{"formula": "the gas-phase dissociation TiCl2(NH2) → TiCl(NH2) + Cl", "xc": "B2GP-PLYP-D3(BJ)//ωB97X-D3(BJ)", "remark": "not checked against measurements", "BDE(0 K) [eV]": 4.85}
{"formula": "gas-phase dissociation ZnCl(OMe) → ZnCl + OCH3", "xc": "ωB97M-V//ωB97X-D3(BJ)", "remark": "not checked against measurements", "BDE(0 K) [eV]": 3.43}
{"formula": "the gas-phase dissociation Al(MeCp)Me2 → Al(MeCp)Me + CH3", "xc": "r2SCAN-D4//ωB97X-D3(BJ)", "remark": "not checked against measurements", "BDE(0 K) [eV]": 3.02}
{"formula": "gas-phase GaCl(OH)2 fragmenting into Ga(OH)2 and atomic chlorine", "xc": "ωB97M-V//ωB97X-D3(BJ)", "remark": "not checked against measurements", "BDE(0 K) [eV]": 4.26}
{"formula": "gas-phase dissociation ZrF(NMe2)2 → Zr(NMe2)2 + F", "xc": "B2GP-PLYP-D3(BJ)//ωB97X-D3(BJ)", "remark": "not checked against measurements; a ground state's spin is unsure", "BDE(0 K) [eV]": 6.98}
{"formula": "the gas-phase dissociation Ru(C2H4)(CO)2 → Ru(C2H4)(CO) + CO", "xc": "ωB97M-V//ωB97X-D3(BJ)", "remark": "not checked against measurements; a ground state's spin is unsure", "BDE(0 K) [eV]": 1.72}
{"formula": "gas-phase dissociation Ru(allyl)I(CO)3 → Ru(allyl)(CO)3 + I", "xc": "r2SCAN-D4//ωB97X-D3(BJ)", "remark": "not checked against measurements", "BDE(0 K) [eV]": 2.35}
{"formula": "gas-phase dissociation HfF4(OMe2) → HfF4 + Me2O", "xc": "r2SCAN-D4//ωB97X-D3(BJ)", "remark": "not checked against measurements", "BDE(0 K) [eV]": 0.89}
{"formula": "MnI + CO dissociation channel of the isolated MnI(CO) molecule", "xc": "CCSD(T)//ωB97X-D3(BJ)", "remark": "not checked against measurements; spin-contaminated", "BDE(0 K) [eV]": 0.41}
{"formula": "the gas-phase dissociation NbO(OMe) → NbO + OCH3", "xc": "ωB97M-V//ωB97X-D3(BJ)", "remark": "not checked against measurements", "BDE(0 K) [eV]": 4.17}
{"formula": "gas-phase dissociation RuMeF → RuF + CH3", "xc": "r2SCAN-D4//ωB97X-D3(BJ)", "remark": "not checked against measurements", "BDE(0 K) [eV]": 2.55}
{"formula": "gas-phase dissociation Ta(NtBu)(NH2)3 → Ta(NtBu)(NH2)2 + NH2", "xc": "B2GP-PLYP-D3(BJ)//ωB97X-D3(BJ)", "remark": "not checked against measurements", "BDE(0 K) [eV]": 4.47}
{"formula": "gas-phase PFCl fragmenting into PF and atomic chlorine", "xc": "B2GP-PLYP-D3(BJ)//ωB97X-D3(BJ)", "remark": "not checked against measurements", "BDE(0 K) [eV]": 3.41}
{"formula": "the gas-phase dissociation B(vinyl) → B + C2H3", "xc": "CCSD(T)//ωB97X-D3(BJ)", "remark": "not checked against measurements", "BDE(0 K) [eV]": 4.21}
{"formula": "gas-phase SiHClI fragmenting into SiClI and atomic hydrogen", "xc": "PBE0-D3(BJ)//ωB97X-D3(BJ)", "remark": "not checked against measurements", "BDE(0 K) [eV]": 2.11}
{"formula": "gas-phase dissociation HfCl3(OMe) → HfCl3 + OCH3", "xc": "ωB97M-V//ωB97X-D3(BJ)", "remark": "not checked against measurements", "BDE(0 K) [eV]": 5.34}
{"formula": "gas-phase dissociation MoCp(CO)2(NO) → MoCp(CO)2 + NO", "xc": "ωB97M-V//ωB97X-D3(BJ)", "remark": "not checked against measurements; far from the other functionals", "BDE(0 K) [eV]": 3.09}
{"formula": "the gas-phase dissociation BCl3(NCMe) → BCl3 + MeCN", "case": "NCMe: acetonitrile", "xc": "ωB97M-V//ωB97X-D3(BJ)", "remark": "not checked against measurements", "BDE(0 K) [eV]": 0.31}
{"formula": "gas-phase SnI3 fragmenting into SnI2 and atomic iodine", "xc": "ωB97M-V//ωB97X-D3(BJ)", "remark": "not checked against measurements", "BDE(0 K) [eV]": 0.96}
{"formula": "the gas-phase dissociation SiMe(NH2)2 → SiMe(NH2) + NH2", "xc": "ωB97M-V//ωB97X-D3(BJ)", "remark": "not checked against measurements", "BDE(0 K) [eV]": 2.68}
{"formula": "HfF2 + NH2 dissociation channel of the isolated HfF2(NH2) molecule", "xc": "CCSD(T)//ωB97X-D3(BJ)", "remark": "not checked against measurements; the spin-orbit correction may lower a closed shell slightly too much", "BDE(0 K) [eV]": 4.24}
{"formula": "gas-phase dissociation tBuNHNH2 → tBu + N2H3", "case": "parent molecule: tert-butylhydrazine", "xc": "r2SCAN-D4//ωB97X-D3(BJ)", "remark": "not checked against measurements", "BDE(0 K) [eV]": 2.30}
{"formula": "gas-phase dissociation MoMeCl4 → MoCl4 + CH3", "xc": "B2GP-PLYP-D3(BJ)//ωB97X-D3(BJ)", "remark": "not checked against measurements", "BDE(0 K) [eV]": 1.08}
{"formula": "gas-phase InF3(CO) fragmenting into InF2(CO) and atomic fluorine", "xc": "ωB97M-V//ωB97X-D3(BJ)", "remark": "not checked against measurements", "BDE(0 K) [eV]": 4.60}
{"formula": "the gas-phase dissociation SiHMe(OEt) → SiHMe + OEt", "xc": "CCSD(T)//ωB97X-D3(BJ)", "remark": "not checked against measurements; a structure keeps a stray imaginary mode", "BDE(0 K) [eV]": 3.77}
{"formula": "the gas-phase dissociation BaBr → Ba + Br", "xc": "ωB97M-V//ωB97X-D3(BJ)", "remark": "not checked against measurements", "BDE(0 K) [eV]": 3.86}
{"formula": "gas-phase MoOCl4 fragmenting into MoCl4 and atomic oxygen", "xc": "PBE0-D3(BJ)//ωB97X-D3(BJ)", "remark": "not checked against measurements", "BDE(0 K) [eV]": 4.45}
{"formula": "gas-phase CrI3 fragmenting into CrI2 and atomic iodine", "xc": "ωB97M-V//ωB97X-D3(BJ)", "remark": "not checked against measurements; includes a large, rough spin-orbit shift", "BDE(0 K) [eV]": 1.28}
{"formula": "gas-phase dissociation AlMe(nBu) → Al(nBu) + CH3", "xc": "ωB97M-V//ωB97X-D3(BJ)", "remark": "not checked against measurements", "BDE(0 K) [eV]": 1.83}
{"formula": "gas-phase dissociation TiCl3(acac) → TiCl2(acac) + Cl", "case": "acac: acetylacetonato", "xc": "B2GP-PLYP-D3(BJ)//ωB97X-D3(BJ)", "remark": "not checked against measurements", "BDE(0 K) [eV]": 3.25}
{"formula": "gas-phase dissociation CF3CH=CF2 → CF2=CH + CF3", "case": "parent molecule: 1,1,3,3,3-pentafluoropropene", "xc": "B2GP-PLYP-D3(BJ)//ωB97X-D3(BJ)", "remark": "not checked against measurements", "BDE(0 K) [eV]": 4.69}
{"formula": "gas-phase SO2Cl fragmenting into SO2 and atomic chlorine", "xc": "r2SCAN-D4//ωB97X-D3(BJ)", "remark": "not checked against measurements", "BDE(0 K) [eV]": 0.88}